Crystal	Symmetry	System	Method	Remark	Result
LaZnAsN	R3m	(11-20) surface, 4.0 Å film	mBEEF	-	work function 4.11 eV
BaCaZn2Sn2	P-3m1	(11-20) surface, 4.7 Å film	DFT-HSE06	doubtful	calculated band gap 0.35 eV
MoPd$_2$	R-3m	(10-11) facet, film 11.9 angstroms in thickness	DFT-r2SCAN	-	surface energy 1.83 J/m2
Hf$_2$ZnN	R-3m	(11-20) facet, film 4.8 angstroms in thickness	DFT (LDA)	-	density of states within about 0.2 eV of the Fermi level 0.541 states/eV per atom
Sc4Zr	I4/m	(110) surface, 5.1 Å film	DFT-r2SCAN	-	work function 2.99 eV
MgGa$_2$Se$_2$Te$_2$	C2	substitutional Li impurity at the Mg site, 1 in every 5 substituted	PET-OMat-S (machine-learned potential)	-	substitution energy 0.42 eV
Sn2HfSiO6	R3	-	rMS-RPBEl	-	hole mass (harmonic mean over directions) 0.462 m_e
TiIrGe	Pnma	neutral C interstitial, 24-atom cell, from the pure elements	DFT-HSE06	doubtful: it includes the strain energy of another functional's geometry	formation energy 1.50 eV